Simulation summary

We ran r2SCAN on O at the C position (O_C) in 4H-carborundum (4H polytype, off-center O on the hexagonal C site, neutral charge state) (remark: rough, as a distortion around the defect is nearly unstable) and found that its stretching force constant between O and Si (the nearest Si among the neighbors of O and of its starting site) is 11.7 eV/Å², its stretching force constant between O and Si (the 2nd nearest Si among the neighbors of O and of its starting site) is 8.6 eV/Å², its stretching force constant between O and Si (the 3rd nearest Si among the neighbors of O and of its starting site) is -1.1 eV/Å² and its stretching force constant between O and Si (the 4th nearest Si among the neighbors of O and of its starting site) is 2.8 eV/Å².